Calculated properties

We ran MACE-MPA-0 (machine-learned potential) on TiSi₂O₆ (space group C2) and found that its energy of mixing from SiO2 and TiO2 in the P3221 structure is 9.370 meV/atom.